Computed values

| Crystal | Symmetry | Case | Functional | Remark | Smallest-magnitude principal value of the ¹⁷⁷Hf hyperfine tensor [MHz] | Principal component of A(¹⁷⁷Hf) with the second-largest magnitude [MHz] | Principal component of A(¹⁷⁷Hf) with the largest absolute value [MHz] |
|---|---|---|---|---|---|---|---|
| monoclinic HfO2 | P21/c | Tc on Hf's site, charge -1, spin 1, about C1 symmetry, nucleus: Hf with 7 O at 2.04 to 2.24 Å, 3.15 Å from the atom with the most spin | HSE | hardly checked against measurements for such a metal; the isotropic part lacks core polarization | 9.21 | 9.74 | 10.3 |
| HfZrO4 | Pc | La on Hf's site next to a vacancy of O, polar orthorhombic phase, Hf and Zr in alternate (001) planes, charge +2, spin 1/2, on the O site with 2 Hf and 1 Zr at a mean 2.11 Å, about C1 symmetry, nucleus: Hf with 7 O at 2.09 to 2.20 Å, 2.14 Å from the atom with the most spin | HSE | the defect's images may have set the spin's place; the isotropic part lacks core polarization | -16.7 | -17.0 | -18.7 |